Calculations on an atomically thin sheet of α-HgI2 (1 ML) with HSE06@PBE yield a VBM depth below vacuum of 6.75 eV.

Calculations on the (100) LiBGeO4 surface (I-4, tetragonal) (6.8 Å slab) with r²SCAN yield a surface formation energy of 1.40 J/m^2.

With LDA, we obtain for the (001) WPbS4 surface (I4_1/a, tetragonal) (7.8 Å slab) a CBM depth below vacuum of 5.22 eV.

With PBEsol, we obtain for the (110) tetragonal SrC2 surface (I4/mmm, tetragonal) (14.6 Å slab) a VBM depth below vacuum of 4.63 eV.

Calculations on a sheet of ZrVAs2Cl2 (Pm) (2 layers) with LDA yield a magnetic moment of 0.12 Bohr magnetons per atom.

With PBE, we obtain for Li8S3O (Pm-3m) a direction-averaged optical dielectric constant of 3.787.

Calculations on a neutral germanium-on-silicon antisite in GeSiO4 (C222_1, orthorhombic) (simulation box of 24 atoms) with HSE06@PBE yield a calculated largest energy gap near the Fermi level of 5.782 eV and a calculated occupied-unoccupied gap of 5.782 eV.

With PBEsol, we obtain for copper-site gold (site 4 of 4) in Cu9NiPt2 (P4/mmm, tetragonal) (dopant: Au, 11.1%) a length of lattice vector a of 3.688 angstrom, a cell parameter along the c axis of 10.96 angstrom, an average distance from the impurity site to the 12 nearest atoms of 2.605 angstrom and a relative change in mean atomic volume of 4.015 %.

Calculations on the (110) rock-salt NaI surface (4.5 Å slab) with PBEsol yield a mean nearest-neighbor separation of 3.019 angstrom, a vertical distance between the film's topmost and bottommost nuclei of 2.569 angstrom and a smallest interatomic separation of 3.019 angstrom.

With r²SCAN, we obtain for an atomically thin sheet of Ta3Te4S2 an electron work function of 4.54 eV.

With r²SCAN, we obtain for the (110) NbTaC2 surface (P4/mmm, tetragonal) (4.4 Å slab) (remark: doubtful: it includes the strain energy of another functional's geometry) a surface formation energy of 1.68 J/m^2.

Calculations on Bi2InSb3Te9 (Cm) with PET-OMAD-S+D3(BJ) (machine-learned potential) yield a cell volume per atom of 30.0 Å³ per atom.

With PET-MAD-S 1.6 (machine-learned potential), we obtain for Na4TlF4Br (C2/m) a cell volume per atom of 16.4 Å³ per atom.

Calculations on dolomite MgCaC2O6 with HSE06@PBE yield a calculated largest energy gap near the Fermi level of 7.279 eV and a calculated occupied-unoccupied gap of 7.279 eV.

In the lab, GaSe (phase not stated) shows an ionisation energy of 5.4 eV. With HSE06@PBE, we obtain for a sheet of δ-GaSe (P63mc) (4 layers) a VBM depth below vacuum of 5.60 eV.

With PBE+D3(BJ), we obtain for an atomically thin sheet of CuAgF4 (P2_1/c, monoclinic) (2-layer slab) a mean nearest-neighbor separation of 1.906 angstrom, a thickness excluding van der Waals radii of 4.519 angstrom and a mean interlayer d-spacing of 3.066 angstrom.

Calculations on an atomically thin sheet of HfTe2 (P-3m1, trigonal) (3-layer slab) with r²SCAN yield an electron work function of 4.84 eV.

With HSE06, we obtain for the (010) NbTaN2 surface (Imm2, orthorhombic) (4.3 Å slab) a calculated bandgap of 0.00 eV.

Calculations on the (0001) surface of Li2AgP (P63/mmc) (11.5 Å film) with PET-OMAD-S (machine-learned potential) yield a surface formation energy of 0.44 J/m^2.

With LDA, we obtain for a neutral vacancy on the phosphorus sublattice (site 1 of 3) in In6P5As (C222, orthorhombic) (24-atom simulation cell, with respect to the elemental phases) (remark: doubtful: it includes the strain energy of another functional's geometry) a formation energy of 2.62 eV.

Calculations on a (010) slab of lautite (CuAsS) (7.5 Å slab) with r²SCAN yield a D(E) averaged from about 0.2 eV below to about 0.2 eV above E_F of 0.274 states/eV per atom.

Calculations on Ga2Al2AsPSb2 (Pm, monoclinic) with r²SCAN yield a bulk modulus B of 65 GPa.

Calculations on a thin (100)-oriented layer of RuWO4 (thickness ≈ 10 Å, indexed as {110} in the underlying tetragonal cell, Se substituted for the outermost O) with r²SCAN+rVV10 yield a D(E) averaged from about 0.2 eV below to about 0.2 eV above E_F of 0.273 states/eV per atom, a degree of spin polarisation around E_F of -28.15 % and a maximum local spin moment of 0.537 μB.

With PBEsol, we obtain for the (110) zinc-blende ZnS surface (5.7 Å slab) a surface formation energy of 0.56 J/m^2.

With PBE, we obtain for the (11-20) surface of TiNbN2 (P3m1) (4.8 Å film) (remark: doubtful) a D(E) averaged from about 0.2 eV below to about 0.2 eV above E_F of 0.281 states/eV per atom.

With LDA, we obtain for Zr3TaSi4 (Pm, monoclinic) an avg. distance from Ta to its 7 NNs of 2.671 angstrom.

Calculations on a neutral vacancy on the phosphorus sublattice (site 4 of 4) in Al2InP3 (Pmm2, orthorhombic) (simulation box of 24 atoms) with PBEsol+D3(BJ) yield a calculated occupied-unoccupied gap of 0.000 eV.

With LDA, we obtain for Br substituting for Se in Ga2SeS (P-6m2) (1 in 8) (remark: doubtful: it includes the strain energy of another functional's geometry) a ΔE_sub of 0.73 eV.

Calculations on a neutral nitrogen interstitial defect in Ag3Au (Cmmm, orthorhombic) (Au-rich limit, 32-atom supercell) with AM05 (remark: doubtful: it includes the strain energy of another functional's geometry) yield a formation energy of 3.75 eV.

With LDA, we obtain for an atomically thin sheet of Nb2ZrHf2S10 an electron work function of 5.94 eV.

With PBEsol, we obtain for the (11-20) hexagonal Ag2O surface (7.7 Å slab) a D(E) averaged from about 0.2 eV below to about 0.2 eV above E_F of 0.853 states/eV per atom.

Calculations on the (11-20) WZrCu2O6 surface (R-3, rhombohedral) (10.4 Å slab) with PBEsol yield a mean nearest-neighbor separation of 1.881 angstrom, a vertical distance between the film's topmost and bottommost nuclei of 10.57 angstrom and a smallest interatomic separation of 1.781 angstrom.